Computed values

compound & symmetry & system & method & remark & result \\
\hline
ZnInGaO4 & R3m & Au on Ga's site, ordered model, neutral, 1e20 defects/cm³ & HSE06 (partly with r²SCAN force constants) + T-matrix and Boltzmann transport & the same calculation in r2SCAN missed its lab check; the real, disordered material conducts heat much less well & average phonon-defect scattering rate at 1.5 THz 47 ns⁻¹ \\
monolayer of SnS-type SnGeTe2 whose upper sublayer holds Ge and Te and whose lower sublayer holds Sn and Te & - & high-symmetry nonpolar form, at the FE lattice parameters & r2SCAN meta-GGA & not checked against measurements & relative energy E_rel with the polar configuration as reference 189.58 meV per 4-atom cell \\
Cu(hfac)(cod) adsorbed on Al-terminated θ-CuAl2(001) precovered with 1.6 hfac per nm² & - & 1.83 nm² cell, cod: 1,5-cyclooctadiene, hfac: hexafluoroacetylacetonate & rev-vdW-DF2 & this method missed its lab check on clean surfaces; the surface itself rearranges; the layer rearranges into a higher form than its reference, and a lower one may exist; an adsorbed state may be short-lived; it may split as it lands; a bond is so stretched that an adsorbate may be little more than its pieces; the clean surface was searched harder than the layer; it binds differently on the clean surface & weakening of adsorption relative to the clean surface (positive if weaker) 0.59 eV \\
otherwise clean Si(001)-2×1 with rebonded SB steps & - & reaction Br* + H* → HBr(g) (recombinative desorption) at the two atoms of the upper terrace's last dimer (Si-Br and Si-H), 4.73 nm² cell & r²SCAN+rVV10 & this method missed its lab check on barriers; a lower path may exist; no saddle was found; other bonds change too; the steps were kept buckled, though a level form with spins is lower in some methods & Ea 2.87 eV \\
W2N (ditungsten nitride) & I41/amd, #141 & free-standing 0.43 nm thick (100) film, 2-atomic-layer film with current flowing along [001] at 300 K & RPBE on rescaled r²SCAN geometries & not checked against measurements & width-normalized ballistic conductance at ΔEF = -0.2 eV 5.57 G₀/nm; width-normalized ballistic conductance at ΔEF = -0.1 eV 5.55 G₀/nm; width-normalized ballistic conductance at ΔEF = +0.1 eV 4.37 G₀/nm; width-normalized ballistic conductance at ΔEF = +0.2 eV 3.35 G₀/nm \\
ligand-exchange reaction SiH(N(CH3)2)3 + Si2H6 → SiH2(N(CH3)2)2 + CH3N(CH3)SiH2SiH3 in the gas phase & - & - & r²SCAN-D4//ωB97X-D3(BJ) & not checked against measurements & singlet TS enthalpy relative to isolated reactants (T = 298 K) 90.5 kJ/mol \\
an O vacancy with Mg in place of Hf beside it near the interface of monoclinic HfO2(001) on amorphous SiO2 & - & 0.2 Å into the monoclinic HfO2 from interface 1 & HSE06 hybrid DFT & one site in one model; a nearby site is lower; a lower state of another sort isn't counted; this method missed its lab check & trap level Et(0/-2) above EV of monoclinic HfO2 4.02 eV \\
hydroxylated α-Al2O3(0001), with 5.1 terminal OH and 5.1 bridging OH per nm² & - & C atom (in C3H9Si; bonded to 3 H and Si; one of 3 alike) of the adsorbed product of the step O-H* + SiMe3(NMe2) → O-SiMe3* + HNMe2, coverage 0.73 per nm² & r²SCAN+rVV10 & the product may have lower forms & d(C–H) 1.09 Å; d(C–Si) 1.87 Å; z coordinate relative to the highest non-hydrogen atom of the slab without adsorbate 2.1 Å \\
SnF4(001) & - & reaction SnH3* + F* + SiH4(g) → SnH4* + SiH3F(g) at a top Sn atom (originally bonded to 6 F), A = 1.65 nm² per surface cell & RPBE//r²SCAN+rVV10 & not checked against measurements; a state may be metastable & ΔE_rxn for the ligand-uptake step -0.26 eV \\
zinc-blende cadmium(II) telluride & F-43m, #216 & vacancy on the tellurium sublattice (V_Te), charge 0, atom: Cd with 3 Te at 2.76 to 2.77 Å, 3.4 Å from the defect & r2SCAN meta-GGA & the vacancy's electrons may be shared out unevenly & ground-state q_Bader(Cd) 0.57 e; Cd Bader charge variation ΔQ with respect to the perfect lattice -0.03 e \\
AlCl* → Al* + Cl* on Al/Rh-terminated RhAl(110) with 8.9 O/nm² preadsorbed & - & lateral cell area: 1.01 nm² & RPBE//rev-vdW-DF2 & this method puts whole depositions too far uphill; the surface itself rearranges; the layer rearranges into a higher form than its reference, and a lower one may exist; may include a further rebuilding of the surface & energy of reaction with all species adsorbed separately 0.59 eV \\
monoclinic HfO2 & P21/c & N on O's site next to Ta on Hf's site, on the O site with 3 Hf neighbours at a mean 2.08 Å, net spin 0 μB at charge +2 and 1 μB at charge +1 & HSE06 hybrid DFT & one charge is never the lowest (negative U) & ΔQ (+2/+1) 6.31 amu^½ Å; maximum atomic displacement between charge states +2 and +1 0.98 Å \\
polar orthorhombic (Pca21) Hf0.5Zr0.5O2 with Mg on 3.12% of the cation sites and Ta on 6.25% of the cation sites & - & zero external stress, one Zr15Hf14Ta2MgO64 SQS supercell, one domain, index 1 for the long axis and 3 for the polar axis, pointing along P relative to fluorite & HSE06 hybrid DFT & not checked against measurements & piezoelectric coefficient e33 -1.39 C m⁻²; piezoelectric coefficient e31 -2.16 C m⁻²; piezoelectric coefficient e32 -1.63 C m⁻²; piezoelectric coefficient e15 -0.35 C m⁻²; piezoelectric coefficient e24 0.60 C m⁻² \\
silicon vacancy defect on the (101) surface (Si termination) of C11b-structured MoSi2 & - & bulk-truncated surface, most stable termination & PBEsol + transition-state theory with r²SCAN vibrations & the same calculation in r2SCAN missed its lab check on pure metals' adatoms; this ideal face wouldn't be stable in equilibrium & log10 of the defect diffusion coefficient along [010] in cm²/s at 300 °C -11.4 \\
interfacial Zn at coincident Rh(111)/TiN(001) & - & Γ = 1/1.00 atoms/nm², 16:11 interface supercell, twisted by 4.3°, TiN lattice strained 2.4% and -0.8% & DFT (PBEsol) & not checked against measurements; an idealized interface, with no sites tried inside the TiN & min E_seg vs. substitutional solute in bulk Rh (E_seg < 0: segregation favored) -0.23 eV \\
In-Ga-Zn oxide (amorphous, 1:2:1 metal atomic ratio) & - & O atom (bonded to 2 In, 1 Ga and 1 Zn; 2.79 Å from the defect) at an O vacancy holding one H (charge -1; as H on metal; the missing O was bonded to 2 In and 1 Ga; nearest metals Zn at 1.6 Å, Ga at 1.7 Å, In at 2.3 Å, In at 2.5 Å and In at 3.7 Å) & r2SCAN meta-GGA & such values missed their lab check; a learned potential made the glass; metals trap two of the electrons, and in HSE06 such forms are almost never as stable as charge +1 & ¹⁷O C_Q -4.28 MHz; electric field gradient asymmetry parameter 0.84 \\
the second transition state in the aqueous oxidation of the Si-Si bond of Si(OH)3-Si(SiH3)3 (a cluster model of silicon) by HO2⁻ & - & 3 further explicit waters, etchant at 1 mol/L, multistep oxidation; at this point: Si-O forms, Si-Si breaks, O-O breaks and H transfer & B3LYP-D4/C-PCM & - & Si–Si_LG distance (LG: leaving group) 2.533 Å; magnitude of the imaginary wavenumber 359 cm⁻¹ \\
CaF2(111) & - & reaction Ca(HCOO)* + F* + HCOOH(g) → Ca(HCOO)2* + HF(g) at a top Ca atom (originally bonded to 7 F), A = 1.52 nm² per surface cell & rev-vdW-DF2//r²SCAN+rVV10 & not checked against measurements & ΔE_rxn for the ligand-uptake step 0.16 eV \\
interstitial O near the a-Al2O3/a-In3GaZn2O8 interface & - & 2.9 Å into the amorphous Al2O3 layer from interface #2, charge-+2 geometry bonded to 2 Al + 1 In, charge--2 geometry bonded to 2 Al + 1 Zn & HSE06 hybrid DFT & one site in one model; the defect moves or rebonds away from this site; this method missed its lab check & ε(+1/0) − E_VBM, a-In3GaZn2O8 0.92 eV; CTL (+1/0) depth below the a-In3GaZn2O8 CBM 1.35 eV; ε(+1/0) − E_VBM, a-Al2O3 1.39 eV; CTL (+1/0) depth below the a-Al2O3 CBM 4.05 eV \\
Ta2C (ditantalum carbide) & P-3m1, #164 & vacancy-mediated chromium diffusion, replacing tantalum, with a tantalum-site vacancy as its partner & RPBE on r²SCAN geometries & not checked against measurements & solute–vacancy binding enthalpy at 0 K (positive when the pair is bound) 0.23 eV \\
Ge–O bond cleavage in GeF3-OGe(OH)3 (a cluster model of GeO2) by H2O2 in aqueous solution with the reagent's O–O bond left intact & - & explicit solvation by 3 further H2O, 1 mol dm⁻³ etchant, by an associative mechanism & B3LYP-D4/C-PCM & this method missed its lab check & Gibbs free energy rise ΔG (25 °C, between the two barrier-defining points of ωB97M-V) 37.2 kJ/mol \\
amorphous ZrF4 & - & reaction Zr* + 4 F* + 3 HNMe2(g) → Zr vacancy + ZrF(NMe2)3(g) + 3 HF(g) at a top Zr atom (originally bonded to 6 F), A = 1.39 nm² per surface cell & rev-vdW-DF2//r²SCAN+rVV10 & r2SCAN+rVV10 missed its lab check on which materials etch; one site of one small amorphous model & net reaction energy per atom removed 5.79 eV \\
clean zincblende ZnS(110) & - & etch step CHF3(g) → CHF2 (on 1 S) + F (on 1 Zn) (CHF3 breaking its C-F bond), A = 1.22 nm² per surface cell & HSE06-D3(BJ)//r²SCAN+rVV10 & not checked against measurements & E(TS) − E(adsorbed state) 1.88 eV; transition state energy with respect to the separated reactants 1.59 eV; barrier height for the reverse reaction 1.10 eV; overall barrier (largest rise from any state to a later one) 1.88 eV \\
monoclinic (P21/c) Hf0.5Zr0.5O2 with Ca on 6.25% of the cation sites and compensating vacancies on 3.12% of the O sites & - & clamped to the polar phase's (001) plane at +2% biaxial strain, in its own lowest orientation, one quasi-random Hf15Zr15Ca2O62 cell & DFT-LDA & not checked against measurements & relative energy with respect to the ferroelectric Pca2_1 film -58.5 meV per formula unit \\
m-zirconium oxide & - & complex of a chlorine dopant on an oxygen site and a germanium dopant on a zirconium site (Cl_O–Ge_Zr), charge -1, on the O site with 3 Zr at 2.05 to 2.16 Å, atom: Ge with 4 O at 1.92 to 2.32 Å and 1 Cl at 2.49 Å, part of the defect & r²SCAN ΔSCF & such values missed their lab check & ΔEB(Ge 2p) relative to Ge_Zr (q = 0) -1.81 eV; initial-state Ge 2p binding-energy shift with respect to the Ge_Zr defect with charge 0 -1.70 eV; final-state contribution to the Ge 2p core-level shift relative to Ge on the Zr site in charge state 0 -0.11 eV \\
SiO2 (amorphous, surface OH: 4.1 nm⁻²) & - & band of the bend of OH bonded to Si (mixed with the motion of the slab's own bonds; Si-O stretch of OH bonded to Si; the 2nd highest in wavenumber of 3 such; one mode per cell) at the reacting site before the step O-H* + Hf(NEtMe)4 → O-Hf(NEtMe)3* + HNEtMe, A_cell = 1.5 nm² & r²SCAN+rVV10 & such values missed their lab check in r2SCAN+rVV10; one small patch, and a learned potential made the glass; less sure, as it couples to atoms that were held & harmonic frequency ω 870 cm⁻¹ \\
exchange reaction RhCl(PF3)2(g) + SiH2I2(g) → RhI(PF3)2(g) + SiH2ClI(g) & - & - & transition-state theory with Eckart tunneling on ωB97M-V//ωB97X-D3(BJ) & not checked against measurements; overstated, as the saddle lies below the reactants & log10 of the high-pressure-limit rate constant (cm³ molecule⁻¹ s⁻¹) at 100 °C -9.8; log10 of the high-pressure-limit rate constant (cm³ molecule⁻¹ s⁻¹) at 200 °C -10.4; log10 of the high-pressure-limit rate constant (cm³ molecule⁻¹ s⁻¹) at 300 °C -11.3; log10 of the high-pressure-limit rate constant (cm³ molecule⁻¹ s⁻¹) at 400 °C -12.0 \\
aqueous cleavage of the Si-O bond of Si(CH3)2-O in the ring Si(CH3)2O(SiH2O) (a cluster model of a low-k organosilicate) by HF with H3O⁺ & - & microsolvated by 3 additional H2O, c(preassociated etchant) = 1 mol/L, associative path & LC-ωPBE-D3(BJ)/SMD//B3LYP-D4 & this method missed its lab check & Gibbs free energy barrier at 25 °C (largest rise from the reactants or any preceding minimum) 43.2 kJ/mol; log10 of the per-bond transition state theory rate in s⁻¹ at 25 °C with 1 M preformed etchant complex 5.2 \\
AlTi2C & P63/mmc, #194 & Mn+1AXn (MAX) phase, pulled along [10-10], remaining stress components fully relaxed & DFT (PBEsol) & not checked against measurements; in r2SCAN an instability sets in before the peak & nominal tensile strain at the stress maximum 20 % \\
Ni2Si (dinickel silicide) & Pnma, #62 & free-standing 1.05 nm thick (001) film, 18 atomic planes, both surfaces ending in Ni 0.64 Å above the adjacent Si plane as cut & r2SCAN meta-GGA & not checked against measurements & E − E_bulk per atom at 0 K 0.280 eV/atom; excess energy per unit nominal surface area at 0 K 2.21 J/m² \\
amorphous Si3N4 slab with 4.3 F/nm² and 4.3 NH/nm² on its surface & - & surface Si atom (bonded to 3 N, and to O of the adsorbate; 1.7 Å below the adsorbate-free surface's top heavy atom) beside reacted O3 (split into O (on N) and O2 (on Si)), surface concentration Γ = 0.86 nm⁻² & PBEsol ΔSCF on r²SCAN+rVV10 geometries & its lab check passed, but had no case like this; one small patch, and a learned potential made the glass; the surface is metastable, as it has a lower form; other products may be lower & Si 2p3/2 BE (vs. E_vac of the adsorbate-free surface, one-point calibration to experiment) 106.98 eV; Si 2p3/2 relative binding energy (substrate line set to zero) 0.12 eV \\
interstitial O near the a-SiO2/a-InGaZnO4 interface & - & distance to interface 1 = 1.8 Å, in a-SiO2, CN(Si) = 2 at q = +2, CN(Si) = 2 at q = -2 & HSE06 hybrid DFT & one site in one model; this method missed its lab check; includes rebonding & ΔQ (0/-2) 14.8 amu^½ Å \\